Calculated properties

With PBEsol, we obtain for orthorhombic Cs4Mg2Cd2Sb3As (No. 42) a G_Hill of 12.33 GPa, an E_VRH of 30.51 GPa, a maximum phonon frequency at Γ (simulation cell) of 234.1 cm⁻¹, a formation energy referenced to the P-4m2 phases of Cs2MgCdAs2 and Cs2MgCdSb2 of 6.950 meV atom⁻¹, a Poisson's ratio νH in the Hill approximation of 0.238 and a longitudinal sound speed in the polycrystalline material of 2.663 km/s.
With r2SCAN+D3(BJ), we obtain for monoclinic Te2AsPS (No. 12) a G_Hill of 24.39 GPa, an E_VRH of 60.15 GPa, a maximum phonon frequency at Γ (simulation cell) of 301.8 cm⁻¹ and a Poisson's ratio νH in the Hill approximation of 0.233.
Calculations on BeCd3Te4 (P-43m) with HSE06 yield a G_Hill of 19.13 GPa, an E_VRH of 50.15 GPa, a C11 of 60.92 GPa, a C12 of 35.76 GPa, a C44 of 25.34 GPa and a Poisson's ratio νH in the Hill approximation of 0.311.
With PBEsol, we obtain for orthorhombic Zn3STe2 (No. 44) a G_Hill of 26.99 GPa, an E_VRH of 69.99 GPa, a Poisson's ratio νH in the Hill approximation of 0.297, a longitudinal sound speed in the polycrystalline material of 4.153 km/s and a vt (polycrystal) of 2.233 km/s.